Task: estimate the DFT-PBEsol result for Ca2SiGeO6 (space group Fm-3m) (1 + 1 superlattice).
Answer: mean electron effective mass 0.30 m_e

Task: estimate the DFT-PBEsol result for ordered Pd2Al1.5Ga1.5 (space group P2/m) (1 + 1 superlattice).
Answer: density of states within about 0.4 eV of the Fermi level 0.246 states/eV per atom

Q: What does DFT-r2SCAN give for Ba3PtPd4Au4 (space group P2) (2 + 2 superlattice)?
A: The formation energy is -0.64 eV/atom.

Task: estimate the DFT-HSE06 result for Mo2NiPt (space group P2/m) (2 + 2 superlattice).
Answer: theoretical band gap 0.00 eV

Task: estimate the DFT-PBEsol result for Hf3Te2Se (space group R32).
Answer: formation energy -0.88 eV/atom

Task: estimate the SevenNet-0 (machine-learned potential) result for Ta2Nb2FePt (space group Cmmm) (2 + 2 superlattice).
Answer: formation energy -0.33 eV/atom

Task: estimate the MACE-MPA-0 (machine-learned potential) result for ScCoB2 (space group Amm2).
Answer: shear modulus (Hill average) 66.45 GPa, Young's modulus (Hill average) 170.6 GPa, highest zone-centre vibration of the computed cell 879.5 cm⁻¹, Poisson's ratio (Hill average) 0.284, longitudinal speed of sound in a polycrystal 7.010 km/s and transverse speed of sound in a polycrystal 3.851 km/s

Task: estimate the DFT-PBEsol result for MgCdC3 (space group P2/m) (1 + 1 superlattice).
Answer: median energy of the optical transitions 3.499 eV

Task: estimate the DFT-PBEsol result for V5Cr (space group Cmmm).
Answer: volume 12.6 Å³/atom

Q: What does r2SCAN+D3(BJ) give for Cd2ScN (space group R-3m)?
A: The theoretical band gap is 0.00 eV.

Task: estimate the SevenNet-0 (machine-learned potential) result for Ti2FeCoNi2GaAl (space group Pmm2) (1 + 1 superlattice).
Answer: elastic Debye temperature 304.3 K

Q: What does r2SCAN+rVV10 give for Mo2IrCo (space group P4/mmm)?
A: The density of states within about 0.4 eV of the Fermi level is 0.628 states/eV per atom.

Task: estimate the WC result for CaMgGeSiN4 (space group I-4) (1 + 1 superlattice).
Answer: hole mass (harmonic mean over directions) 1.323 m_e

Q: What does PET-OMAD-S (machine-learned potential) give for ZnGa2Se2S2 (space group P-42m) (2 + 2 superlattice)?
A: The volume is 21.8 Å³/atom.

Q: What does rMS-RPBEl give for MnVFeSi (space group Pmm2) (4 + 4 superlattice) (remark: doubtful: it includes the strain energy of another functional's geometry)?
A: The formation energy is -0.26 eV/atom.

Q: What does DFT-r2SCAN give for V2Ru4ZnSi (space group P4/nmm) (2 + 2 superlattice)?
A: The density of states within about 0.4 eV of the Fermi level is 0.260 states/eV per atom.

Q: What does r2SCAN+D3(BJ) give for Ge2BiAsSe2 (space group Cm) (1 + 1 superlattice)?
A: The formation energy is -0.10 eV/atom.

Q: What does PET-MAD-S 1.6 (machine-learned potential) give for MgSiAsP (space group I212121) (1 + 1 superlattice)?
A: The volume is 22.2 Å³/atom.

Q: What does DFT (LDA) give for TlInSb4 (space group P6/mmm) (2 + 2 superlattice)?
A: The volume is 27.0 Å³/atom.

Task: estimate the DFT-PBEsol result for La2Au2AlInGa4 (space group Pmm2) (2 + 2 superlattice).
Answer: formation energy -0.66 eV/atom

Task: estimate the DFT-r2SCAN result for Pd3S (space group Cmcm).
Answer: formation energy -0.29 eV/atom

Q: What does SevenNet-0 (machine-learned potential) give for RhIn2 (space group P4/mmm)?
A: The volume is 21.8 Å³/atom.

Q: What does MACE-MPA-0 (machine-learned potential) give for aluminum monoselenide (space group Fm-3m)?
A: The volume is 20.3 Å³/atom.

Q: What does MEAM (force field) give for CrFeNi8 (space group P4/n) (2 + 2 superlattice)?
A: The volume is 11.1 Å³/atom.